HSE06 run on Zr2Ni3CuGa2 (P3m1) finished: computed energy gap = 0.00 eV
r²SCAN+D3(BJ) run on HfSeTe (Cm), I atom occupying a Te lattice site (site 4 of 5), 1 of 10 replaced finished: cell parameter a = 33.38 angstrom, cell length b = 3.856 angstrom, unit-cell parameter c = 6.590 angstrom, average distance from the dopant site to its 3 nearest neighbors = 2.995 angstrom, ΔV/V (per-atom volumes) = -0.049 %
r2SCAN run on TiVO4, (010) film, about 8 Å thick ({100} on the underlying tetragonal axes), with Se for the outermost O finished: largest atomic spin magnetic moment = 0.824 μB
LDA run on La3BiSe2 (P-3m1), (10-10) surface, 15.2 Å film finished: vacuum work function = 3.29 eV
PET-MAD-S 1.6 (machine-learned potential) run on palladium sulfide Pd3S2 (R32), (10-11) face, 13.1 Å thick film finished: surface energy γ = 0.57 J m⁻²
PBEsol run on Ag4Cu3Al intermetallic (P3m1), Cd atom occupying an Al lattice site, 1 of 4 replaced finished: density of states N(E) averaged over approximately E_F ± 0.4 eV = 0.285 states/eV per atom
LDA run on Co3N (P6322), Br substituting for N, 1 in 6 (remark: doubtful) finished: substitution energy E_sub = 5.49 eV
HSE06 run on L12 Ni3Pt, (111) face, 6.2 Å thick film finished: total magnetic moment per atom = 0.83 μ_B/atom
r2SCAN run on strontium iridium nitride Sr2IrN2 (I4/mmm) finished: computed energy gap = 0.00 eV
HSEsol run on zinc nitride ZnN6 (C2), As atom occupying a Zn lattice site, 1 of 4 replaced (remark: doubtful: the cell isn't fully relaxed) finished: computed maximum bandgap in the neighbourhood of the Fermi energy = 1.837 eV, computed E_LUMO − E_HOMO = 1.837 eV, net magnetic moment of the simulation cell (spin only) = 1 μB, largest atomic spin magnetic moment = 0.249 μB
r2SCAN run on kotoite-type Co3B2O6, Al atom occupying a Co lattice site (site 1 of 2), 1 of 12 replaced (remark: not the ground state) finished: net magnetic moment of the simulation cell (spin only) = 32 μB, largest atomic spin magnetic moment = 2.624 μB
HSE06 run on uranium iron phosphide UFe2P2 (P4/nmm), Mn atom occupying a Fe lattice site (4-fold site), Mn doping level: 25% (remark: doubtful: the average over energy may be far from the value at the Fermi level itself, and can even change the other way) finished: density of states N(E) averaged over approximately E_F ± 0.4 eV = 0.240 states/eV per atom
optB86b-vdW run on Mn2Ge (P63/mmc), As substituting for Ge, 16.7% As finished: density of states N(E) averaged over approximately E_F ± 0.4 eV = 1.001 states/eV per atom, spin polarisation of the electronic states near the Fermi level = -10.85 %, net magnetic moment of the simulation cell (spin only) = 22.13 μB, largest atomic spin magnetic moment = 1.997 μB
r2SCAN run on Ag3SbF12 (P-1), neutral F interstitial, 32-atom cell (remark: doubtful) finished: net magnetic moment of the simulation cell (spin only) = 1 μB, largest atomic spin magnetic moment = 0.588 μB
mBEEF run on magnesium boronitride (P6_3/mmc), Cr atom occupying a B lattice site, 1 of 8 replaced finished: net magnetic moment of the simulation cell (spin only) = 2.999 μB, largest atomic spin magnetic moment = 3.000 μB
r²SCAN+SOC run on ScYCS (P6_3mc), (11-20) face, 8.9 Å thick film finished: CBM depth below vacuum = 3.33 eV
PBEsol run on double perovskite OsYBa2O6, (110) face, 11.8 Å thick film (remark: not the ground state) finished: total magnetic moment per atom = 0.20 μ_B/atom
HSE06 run on ordered Sr0.5Ca0.5InAlTe0.5Se3.5 (P1) finished: energy of mixing ΔE_mix (reference states: SrCaIn2Al2Te8 and SrCaIn2Al2Se8, both in space group P422) = 7.984 meV/atom
r²SCAN+SOC run on barium cobalt silicide BaCoSi2 (Pmmn), Y atom occupying a Ba lattice site, 1 of 8 replaced finished: substitution energy E_sub = -0.21 eV
HSE06 run on MgSc4AgZn2 intermetallic (R-3m), (11-20) face, 9.6 Å thick film finished: computed energy gap = 0.00 eV
r²SCAN+SOC run on SrMg4 intermetallic (I4/m), (110) face, 20.3 Å thick film finished: density of states N(E) averaged over approximately E_F ± 0.2 eV = 0.596 states/eV per atom
LDA run on rubidium rhenium bromide Rb2ReBr6 (Fm-3m), (111) face, 12.1 Å thick film (remark: not the ground state) finished: ionization potential = 5.39 eV
PBEsol run on Cs4Au2AsSb (Amm2), Si substituting for Sb, 1 in 4 (remark: doubtful) finished: computed maximum bandgap in the neighbourhood of the Fermi energy = 0.372 eV
HSE06 run on AlB2AsPSb (Cm) finished: polycrystalline transverse sound velocity = 4.213 km s⁻¹, Debye temperature derived from elastic moduli = 534.8 K